Calculated properties

| Compound | Case | Method | Remark | Binding energy E_b of the zirconium 3d5/2 level with respect to the vacuum level on a scale anchored to one measured peak [eV] |
|---|---|---|---|---|
| surface-fluorinated (-111)-oriented monoclinic ZrO2 (fluorine areal density 18.0 nm⁻²) | surface Zr atom (bonded to 5 F and 4 O; 2.1 Å below the surface's top heavy atom; one of 3 alike) | r²SCAN ΔSCF on r²SCAN+rVV10 geometries | its lab check passed, but had no case like this; the surface is metastable, as it has a lower form; its calibration, in a metal, may not carry over; less sure for a transition metal in a compound | 190.34 |